DFT results

| Crystal | Symmetry | Case | Method | Remark | Result |
|---|---|---|---|---|---|
| BaTiTe3 | P63/mmc | - | DFT-r2SCAN | - | formation energy per atom -1.27 eV/atom |
| TaSTe | F-43m | - | PET-OMAD-S (machine-learned potential) | - | volume 23.5 Å³/atom |
| ordered Sn0.25Ge0.125Si0.625 | Pm | - | MACE-MPA-0 (machine-learned potential) | - | K_0 74 GPa |
| Co4Fe4VMn3Si4 | P-43m | - | DFT-PBE | - | formation energy per atom -0.43 eV/atom |
| magnesium metatitanate | - | ultrathin sheet | DFT-PBEsol | - | E_vac − E_CBM 1.65 eV |
| CdSnO2 | - | ultrathin sheet | DFT-HSE06 | doubtful | valence band maximum below the vacuum level 5.91 eV |
| InNi2ZrCd | Cmmm | - | DFT-PBE | - | density of states N(E) averaged over approximately E_F ± 0.4 eV 0.616 states/eV per atom |
| MoNi | P4/mmm | (101) surface, 12.8 Å film | DFT-PBEsol | - | average distance from each atom to its closest neighbor 2.555 angstrom; vertical distance between the film's topmost and bottommost nuclei 10.59 angstrom; shortest nearest-neighbor distance 2.535 angstrom |
| W3Ti2CN4 | P3m1 | neutral antisite W on the Ti sublattice (W_Ti) (site 1 of 2), 40-atom supercell, referenced to the pure elements | revPBE | doubtful: it includes the strain energy of another functional's geometry | energy of formation 1.73 eV |
| ordered Cd0.75Hg0.25S | P3m1 | neutral antisite Hg on the Cd sublattice (Hg_Cd) (site 3 of 3), supercell size: 32 atoms | HSE06@PBE | - | computed largest spacing between adjacent energy levels near the Fermi level 1.440 eV; computed occupied-unoccupied gap 1.440 eV |
| ZrHfGe2O8 | I-4m2 | In-for-Ge substitution (In_Ge) (site 1 of 2), 1 in every 6 substituted | DFT (LDA) | doubtful | total spin magnetic moment of the cell 0.222 Bohr magnetons; largest atomic spin magnetic moment 0.032 Bohr magnetons |
| Ga3AlCd2Se8 | C2 | - | PET-OMat-S+D3(BJ) (machine-learned potential) | - | formation energy per atom -0.64 eV/atom |
| Mo2Ti2CN | I-4m2 | - | DFT-PBE | - | volume 12.8 Å³/atom |
| ordered GaAs0.5Sb0.5(11-20) surface | P3m1 | 6.3 Å thin film | PET-OMAD-S+D3(BJ) (machine-learned potential) | - | E_surf 0.76 J m⁻² |
| ordered WSe1.5S0.5 | Cm | ultrathin sheet, N = 2 layers | r2SCAN+D3(BJ) | - | hole effective mass m_h* harmonically averaged over directions 1.163 m_e |
| ZrCo2Si2 | I4/mmm | - | SevenNet-l3i5 (machine-learned potential) | - | volume 13.6 Å³/atom |
| Al2CuCo | Pmc21 | - | SevenNet-0 (machine-learned potential) | without LO-TO splitting | ω_max(Γ) 404 cm⁻¹ |
| FeNi(11-20) surface | P-6m2 | 4.9 Å thin film | DFT-PBEsol | - | net magnetization 1.77 μB/atom |
| Pb2CdS2Se | P-3m1 | neutral Pb interstitial, 24-atom cell, from the pure elements | DFT-PBEsol | doubtful | energy of formation 2.72 eV |
| NbTaCN | R3m | O-for-N substitution (O_N), O doping level: 25% | DFT-PBEsol | - | density of states N(E) averaged over approximately E_F ± 0.4 eV 0.323 states/eV per atom |
| SnVSe4 | P2/m | ultrathin sheet, N = 2 layers | PBE+D3(BJ) | - | average distance from each atom to its closest neighbor 2.531 angstrom; thickness excluding van der Waals radii 8.979 angstrom; mean spacing of neighbouring layers 5.823 angstrom |
| ordered Hf0.5Ti0.5O2(100) surface | I-4m2 | 7.8 Å thin film | DFT-PBE | doubtful: it includes the strain energy of another functional's geometry | E_surf 0.63 J m⁻² |
| ZrHfCs4Br12 | R-3m | - | DFT-PBEsol | doubtful | effective mass of electrons 1.80 m_e |
| Zn3Li | P63/mmc | Cu-for-Li substitution (Cu_Li), 1 in every 6 substituted | DFT-r2SCAN | - | a-axis length 5.418 angstrom; c-axis lattice parameter 4.298 angstrom; average distance from the dopant site to its 12 nearest neighbors 2.675 angstrom; relative variation of the volume per atom -0.968 % |